Calculated properties

Formula  Symmetry  System  Method  Remark  Result
low-density amorphous structure of InGaZnO4 at 5.24 grams per cubic centimetre  -  O atom (of a hydroxyl; neighbours Zn at 1.97 Å (which has 4 O), In at 2.12 Å (4 O), In at 2.49 Å (6 O); H at 0.975 Å; 0.97 Å from the defect) at interstitial H (charge +1; as a hydroxyl; nearest metals Zn at 2.4 Å, In at 2.6 Å, In at 2.9 Å, In at 3.1 Å and Ga at 3.2 Å)  HSE06 on r2SCAN geometries  such values missed their lab check; a learned potential made the glass  quadrupole coupling C_Q of ¹⁷O -6.33 MHz; field-gradient asymmetry η 0.52
amorphous In-Ga-Zn oxide (In:Ga:Zn = 1:3:6)  -  O atom (bonded to 2 In and 1 Zn; 3.05 Å from the defect) at interstitial H (charge -1; as a hydroxyl; nearest metals Ga at 2.4 Å, Zn at 2.6 Å, In at 2.7 Å, In at 2.7 Å and Zn at 3.0 Å)  LAK on r2SCAN geometries  such values missed their lab check; a learned potential made the glass; metals trap two of the electrons, and in HSE06 such forms are almost never as stable as charge +1; the sign means little, as η is near 1  quadrupole coupling C_Q of ¹⁷O -4.14 MHz
non-crystalline HfO2 with 6.7 surface OH groups per square nanometer  -  reaction Ru(tmm)(CO)3 → Ru(tmm)(CO)2* + CO (Ru(tmm)(CO)3 = tricarbonyl(trimethylenemethane)ruthenium) at a full inhibitor layer of butylphosphonic acid (bound by BuPO3H2 + OH* → PC4H10O3* + H2O; 3.3 per nm²), less one molecule per cell,, surface cell area 1.19 nm²  r2SCAN+rVV10  an unconfirmed saddle; one patch of a glass that a learned potential made  Bader charge of the reacting O atom at the transition state -1.22 e; Bader charge of the reacting Ru atom at the transition state 0.90 e; Bader charge of the reacting C atom at the transition state 1.14 e
isolated W adatom on 1 ML pseudomorphic Au/W(110)  -  -  transition-state theory on r2SCAN+rVV10  not checked against measurements; a lower site may have been missed; the adatom is metastable, as it's lower once it enters or rearranges the surface; functionals disagree on its spin; the added element's arrangement is assumed; the prefactor is assumed, and may be tenfold off  rate per path of exchange with a surface atom (25 °C) 2.7e+07 s⁻¹; rate per path of exchange with a surface atom (100 °C) 2.7e+08 s⁻¹; rate per path of exchange with a surface atom (250 °C) 3.6e+09 s⁻¹; rate per path of exchange with a surface atom (400 °C) 1.5e+10 s⁻¹
N(CH3)2* + O* → CH3NCH2* + OH* on Cu(111)  -  -  RPBE//rev-vdW-DF2  -  activation barrier from the separately adsorbed reactants 0.71 eV
gas-phase protolysis Ir(C2H4)2Cp + HI → Ir(C2H4)2I + CpH  -  -  ωB97M-V//ωB97X-D3(BJ)  -  Eckart tunneling factor at the highest transition state (100 °C) 1; Eckart tunneling factor at the highest transition state (200 °C) 1; Eckart tunneling factor at the highest transition state (300 °C) 1; Eckart tunneling factor at the highest transition state (400 °C) 1
(010) surface of fluorinated β-Ga2O3, 11.6 F atoms/nm²  -  ligand transfer F* + AlCl(CH3)2 → Cl* + AlF(CH3)2, which hands Cl to a top Ga atom (originally bonded to 3 F and 2 O; already with 2 Cl in place of as many F), 1.37 nm² supercell  transition-state theory on ωB97M-V//r2SCAN+rVV10  r2SCAN+rVV10 missed its lab check on barriers; a higher saddle may lie on the way; the products lie above the transition state; the surface is metastable, as it has a lower form  log10 of the rate constant of crossing the barrier in s⁻¹ (from the adsorbed state, 150 °C) 3.8; log10 of the rate constant of crossing the barrier in s⁻¹ (from the adsorbed state, 250 °C) 5.3; log10 of the rate constant of crossing the barrier in s⁻¹ (from the adsorbed state, 350 °C) 6.4
gas-phase reaction AlCl2(NH2) → AlCl2 + NH2  -  -  a collision-limit estimate on ωB97M-V//PBE0-D3(BJ)  not checked against measurements  log10 of an upper bound on the high-pressure rate constant in s⁻¹ (200 °C) -31.7; log10 of an upper bound on the high-pressure rate constant in s⁻¹ (300 °C) -23.0; log10 of an upper bound on the high-pressure rate constant in s⁻¹ (400 °C) -17.0
Si(OH)3-NHSiH3 in water  -  unreacted, with the bond to be attacked shown as a dash  ωB97M-V/SMD//B3LYP-D4  -  Si-N Wiberg bond order (bond to the leaving group) 0.78; intrinsic atomic orbital charge on the central Si 1.91 e; intrinsic atomic orbital charge on the leaving N -1.22 e; HOMO energy -9.897 eV; LUMO energy (may be a diffuse state) 0.642 eV
ruthenium  P63/mmc  migration of the B interstitial, fastest direction: [001]  r2SCAN + harmonic transition-state theory  this method missed its lab check on diffusivities  log10 of the diffusivity in m²/s (100 °C) -29.7; log10 of the diffusivity in m²/s (400 °C) -19.2; log10 of the diffusivity in m²/s (800 °C) -14.3; activation energy of diffusion (Arrhenius slope at 400 °C) 1.74 eV; log10 of the diffusion prefactor D0 in m²/s (400 °C) -6.2
the gas-phase dissociative ionization e⁻ + CaBr → Ca⁺ + Br + 2 e⁻  -  -  CCSD(T)//ωB97X-D3(BJ)  not checked against measurements  thermochemical threshold energy at 0 K 9.58 eV
N vacancy near the Si3N4/GaN interface, polar faces of GaN  -  5.3 Å inside the a-Si3N4 layer, measured from interface 2 with the N-face (000-1) of GaN, site bonded to 3 Si atoms, with the Fermi level at the GaN VBM and the N2 molecule as the chemical-potential reference  HSE06 hybrid DFT  one site in one model; includes a wider rearrangement of the stack; not checked against measurements  formation energy (charge +2) -0.34 eV
thermal ALD of Mo on Mo(110) from MoOF4, then Al(CH3)3  -  doses: 10 Pa for 2 s then 100 Pa for 10 s, with 5 s purges  a mean-field microkinetic model on rev-vdW-DF2 (worse than guessing on published processes)  this model missed its lab check; saturation is unsure, as dense layers rebuild the surface; no growth of Mo, with solid C favoured; that may be false, as this functional puts deposition too far uphill  net Mo growth per cycle (100 °C) 0.00 atoms/nm²; net Mo growth per cycle (300 °C) 0.00 atoms/nm²; net Mo growth per cycle (400 °C) 0.00 atoms/nm²
amorphous Ga-Zn oxide (Ga:Zn = 2:1)  -  O atom (bonded to 3 Ga; 3.50 Å from the defect) at interstitial H (charge +1; as a hydroxyl; nearest metals Ga at 2.4 Å, Zn at 2.5 Å, Ga at 2.7 Å, Ga at 2.8 Å and Zn at 2.8 Å)  HSE06 on r2SCAN geometries  such values missed their lab check; a learned potential made the glass  quadrupole coupling C_Q of ¹⁷O 5.63 MHz
amorphous oxide with a metal composition of In:Ga:Zn = 1:3:2  -  Ga atom (bonded to 4 O; 3.93 Å from the defect) at an O vacancy (charge 0; the missing O was bonded to 1 In, 1 Ga and 1 Zn; nearest metals Zn at 1.7 Å, In at 2.0 Å, Ga at 2.6 Å, Zn at 3.2 Å and Ga at 3.6 Å)  r2SCAN meta-GGA  not checked against measurements; a learned potential made the glass; with the core hole its sign may differ  initial-state Ga 1s binding-energy shift (relative to its element's mean in the defect-free film) -0.25 eV; initial-state Ga 1s binding-energy shift (relative to the same atom without the defect) 0.09 eV
Al8Mo3  C2/m  site-exchange disorder, degree of long-range order η = 0.01, 1 for perfect order, 0 for a random alloy  DFT (PBEsol)  a cell changed shape, which a film might not allow  typical distance from Mo to the nearest Mo 2.67 Å; typical distance from Mo to the nearest Al 2.68 Å; typical distance from Al to the nearest Al 2.70 Å
bare TiN (100) substrate  -  N atom (in C6H18N3Sn; bonded to 2 C and Sn, and to Ti of the surface; one of 2 alike) of reacted Sn(NMe2)4 (split into C6H18N3Sn (on Ti) and C2H6N (on Ti)), surface coverage 0.86 nm⁻²  r2SCAN ΔSCF on r2SCAN+rVV10 geometries  its lab check passed, but had no case like this; other products may be lower  initial-state part of the N 1s shift (relative to the substrate's own line) 0.47 eV
wurtzite AlN co-doped with Ca (16.7% of cation sites) and Si (16.7% of cation sites)  -  (0001) film, +3% epitaxial strain, one Al32Ca8Si8N48 SQS supercell  DFT-LDA  the same calculation in HSE06 missed its lab check  calculated band gap (counting any defect levels) 2.32 eV
gas-phase reaction AlCpCl2 → AlCl2 + Cp  -  -  RPBE//PBE0-D3(BJ)  not checked against measurements  reaction enthalpy at 298 K 269.2 kJ/mol
2L MoS2 (3R, AbA/BcB)  -  sites labeled bottom to top, uppercase for anions and lowercase for cations  HSE06-D3(BJ) on r2SCAN+rVV10 geometries  not checked against measurements  electrostatic potential step (vacuum above minus below) -49.7 mV
ordered Hf0.5Zr0.5O2  P-1  Ti atom occupying a Hf lattice site, atomically ordered alloy, each species in equilibrium with its pure elemental phase  HSE06 hybrid DFT  a hybrid suits this metal reservoir poorly; not checked against measurements  formation energy with Fermi level in mid gap 1.83 eV; most stable charge with Fermi level in mid gap 0.00 e; formation energy with Fermi level at valence band top (charge 0) 1.83 eV; formation energy with Fermi level at valence band top (charge -1) 5.57 eV; formation energy with Fermi level at valence band top (charge -2) 10.76 eV
α-quartz silica  -  Os atom occupying a Si lattice site, spin magnetic moments of 3 and 2 μB in charge states -1 and -2, respectively, metastable in charge state -1  HSE06 hybrid DFT  such values missed their lab check  emission width at 0 K (electron capture at charge -1) 0.52 eV; emission width at 0 K (hole capture at charge -2) 0.54 eV
TiN(001)/amorphous HfO2/TiN(001) with an excess of 5.2 O atoms nm⁻²  -  O atom (bonded to 1 Ti at 1.89 Å and 2 Hf at 2.06 to 2.26 Å; 1.9 Å into the amorphous HfO2 from the electrode's outer plane) in a stack  r2SCAN ΔSCF  atoms' shifts narrowly missed their lab check; one small model of the interface; the stack has a lower, rebuilt form; the oxide's binding energies are probably too high  core-level O 1s binding energy (from the Fermi level, calibrated to one measured line) 530.09 eV
interstitial H in amorphous In-Ga-O with an In/Ga atomic ratio of 1/5  -  averaged over samples  DD-PBE0  a learned potential made the glass; the activation energy is too high, to judge by measurements  long-range migration barrier from the deepest site (charge +1) 1.49 eV